Pt₈Ga₃Ge [Pm]
functional: DFT-r2SCAN
net magnetic moment μ: 0.0 Bohr magnetons per atom

Mn₂FeF₆ [P1̄]
functional: r2SCAN+U
net magnetic moment μ: 0.7 Bohr magnetons per atom

CoPSe [P2₁3]
functional: DFT-r2SCAN
net magnetic moment μ: 0.0 Bohr magnetons per atom

Pr2TlSb4 [P-4m2]
functional: r2SCAN+rVV10
remark: 4f moments left out
net magnetic moment μ: 0.0 Bohr magnetons per atom

Gd₂Mg₈Bi₇ [R3̄m]
functional: DFT-PBE
net magnetic moment μ: 0.0 Bohr magnetons per atom

elpasolite Cs2LiLaBr6 [Fm-3m]
functional: DFT-HSE06
net magnetic moment μ: 0.0 Bohr magnetons per atom

Yb₅As₂Te [I4/mcm]
functional: DFT-PBE
net magnetic moment μ: 0.0 Bohr magnetons per atom

CaGeN₂ [R3̄m]
functional: DFT-PBE
net magnetic moment μ: 0.0 Bohr magnetons per atom

Cs3K2Co2F12 [Pm]
functional: r2SCAN+U
remark: the magnetic order is undecided
net magnetic moment μ: 0.1 Bohr magnetons per atom

VMo₄B₁₄ [R3̄m]
functional: DFT-PBE
net magnetic moment μ: 0.0 Bohr magnetons per atom

SnAs2 [Pa-3]
functional: DFT-r2SCAN
net magnetic moment μ: 0.0 Bohr magnetons per atom

Cs2CaSi4 [Cmcm]
functional: DFT-r2SCAN
net magnetic moment μ: 0.0 Bohr magnetons per atom